First-principles data

crystal & case & functional & remark & harmonic vibrational frequency of the O-H stretch [1/cm] & O-H bond length [Å] & H Bader charge [e] \\
\hline
H at an interstitial site in amorphous In-Ga-Zn oxide (In:Ga:Zn = 10:1:1 at. ratio) & charge +1, as a hydroxyl whose O is bonded to Zn at 2.13 Å, In at 2.20 Å, In at 2.28 Å, with the next O 1.62 Å from H & r²SCAN & a learned potential made the glass; this method's wavenumbers just missed their lab check & 2950 & 1.003 & 0.61 \\
H interstitial in amorphous Ga-Zn-O (Ga:Zn = 2:1) & charge -1, as a hydroxyl whose O is bonded to Ga at 1.85 Å, Ga at 1.90 Å, with the next O 1.71 Å from H & r²SCAN & a learned potential made the glass; this method's wavenumbers just missed their lab check & 3090 & 0.997 & 0.64 \\
interstitial H in a-InGaZnO4 at a reduced density of 5.24 g/cm³ & charge -1, as a hydroxyl whose O is bonded to Ga at 1.96 Å, Zn at 1.98 Å, with the next O 2.41 Å from H & r²SCAN & a learned potential made the glass; this method's wavenumbers just missed their lab check & 3703 & 0.968 & 0.59 \\
H interstitial in amorphous Ga-Zn-O (Ga:Zn = 1:5) & charge -1, as a hydroxyl whose O is bonded to Zn at 1.98 Å, Zn at 2.12 Å, Zn at 2.25 Å, with the next O 1.78 Å from H & r²SCAN & a learned potential made the glass; this method's wavenumbers just missed their lab check & 3183 & 0.994 & 0.62 \\
H at an interstitial site in amorphous In-Ga-Zn oxide (In:Ga:Zn = 2:1:1 at. ratio) & charge +1, as a hydroxyl whose O is bonded to In at 2.20 Å, In at 2.27 Å, In at 2.42 Å, with the next O 2.39 Å from H & r²SCAN & a learned potential made the glass; this method's wavenumbers just missed their lab check & 3682 & 0.970 & 0.57 \\
H at an interstitial site in amorphous In-Ga-Zn oxide (In:Ga:Zn = 2:1:3 at. ratio) & charge +1, as a hydroxyl whose O is bonded to Zn at 2.02 Å, In at 2.17 Å, Zn at 2.18 Å, with the next O 1.82 Å from H & r²SCAN & a learned potential made the glass; this method's wavenumbers just missed their lab check & 3399 & 0.981 & 0.59 \\
H interstitial in amorphous In-Zn-O (In:Zn = 2:1) & charge +1, as a hydroxyl whose O is bonded to In at 2.22 Å, In at 2.25 Å, In at 2.37 Å, with the next O 1.95 Å from H & r²SCAN & a learned potential made the glass; this method's wavenumbers just missed their lab check & 3398 & 0.983 & 0.61 \\
interstitial H in amorphous In-Ga-Zn oxide (In:Ga:Zn = 1:3:2) & charge +1, as a hydroxyl whose O is bonded to Zn at 1.97 Å, In at 2.11 Å, with the next O 1.89 Å from H & r²SCAN & a learned potential made the glass; this method's wavenumbers just missed their lab check & 3352 & 0.984 & 0.62 \\
H at an interstitial site in amorphous In-Ga-Zn oxide (In:Ga:Zn = 3:1:2 at. ratio) & charge +1, as a hydroxyl whose O is bonded to Zn at 2.00 Å, In at 2.21 Å, In at 2.27 Å, with the next O 2.1 Å from H & r²SCAN & a learned potential made the glass; this method's wavenumbers just missed their lab check & 3617 & 0.971 & 0.58 \\
interstitial H in amorphous In-Ga-Zn oxide (In:Ga:Zn = 2:3:1) & charge +1, as a hydroxyl whose O is bonded to Zn at 2.08 Å, In at 2.23 Å, In at 2.28 Å, with the next O 2.18 Å from H & r²SCAN & a learned potential made the glass; this method's wavenumbers just missed their lab check & 3626 & 0.973 & 0.61 \\
H at an interstitial site in amorphous In-Ga-Zn oxide (In:Ga:Zn = 1:4:1 at. ratio) & charge +1, as a hydroxyl whose O is bonded to Ga at 1.91 Å, In at 2.22 Å, Ga at 2.30 Å, with the next O 1.52 Å from H & r²SCAN & a learned potential made the glass; this method's wavenumbers just missed their lab check & 2609 & 1.022 & 0.62 \\
H interstitial in amorphous In-Zn-O (In:Zn = 1:3) & charge +1, as a hydroxyl whose O is bonded to Zn at 1.99 Å, Zn at 2.12 Å, In at 2.18 Å, with the next O 1.47 Å from H & r²SCAN & a learned potential made the glass; this method's wavenumbers just missed their lab check & 2669 & 1.015 & 0.62 \\
H at an interstitial site in amorphous In-Ga-Zn oxide (In:Ga:Zn = 3:2:1 at. ratio) & charge -1, as a hydroxyl whose O is bonded to Ga at 1.97 Å, In at 2.22 Å, In at 2.36 Å, with the next O 1.6 Å from H & r²SCAN & a learned potential made the glass; this method's wavenumbers just missed their lab check & 2881 & 1.007 & 0.64 \\
H interstitial in amorphous In-Ga-O (In:Ga = 1:2) & charge +1, as a hydroxyl whose O is bonded to Ga at 1.96 Å, In at 2.23 Å, with the next O 2.37 Å from H & r²SCAN & a learned potential made the glass; this method's wavenumbers just missed their lab check & 3646 & 0.971 & 0.59 \\
H interstitial in amorphous Ga-Zn-O (Ga:Zn = 1:2) & charge -1, as a hydroxyl whose O is bonded to Ga at 1.92 Å, Zn at 2.12 Å, Zn at 2.34 Å, with the next O 1.98 Å from H & r²SCAN & a learned potential made the glass; this method's wavenumbers just missed their lab check & 3567 & 0.974 & 0.60 \\
interstitial H in amorphous Ga-Zn oxide (Ga:Zn = 1:1) & charge +1, as a hydroxyl whose O is bonded to Ga at 1.88 Å, Ga at 1.90 Å, with the next O 1.73 Å from H & r²SCAN & a learned potential made the glass; this method's wavenumbers just missed their lab check & 2994 & 1.003 & 0.64 \\